Computed values

TiWC (R3m) by LDA → density of states within about 0.2 eV of the Fermi energy 0.697 states/eV per atom, average band velocity magnitude at E_F 2.693 10⁵ m/s
Na3Fe3NiO8 (R-3m) by PBE (remark: doubtful: it includes the strain energy of another functional's geometry) → formation enthalpy -1.29 eV atom⁻¹
B2 caesium chloride, (111) in-plane biaxial strain of +1.5% by GW (G0W0 from PBE) → theoretical minimum direct band gap 7.818 eV [lab value: unstrained CsCl (Pm-3m): band gap = 8.3 eV]
ordered Sn0.2Si0.8C (R3m), -1.6% uniaxial strain parallel to [0001] by GFN1-xTB (tight binding) → atomic volume 11.5 Å^3/atom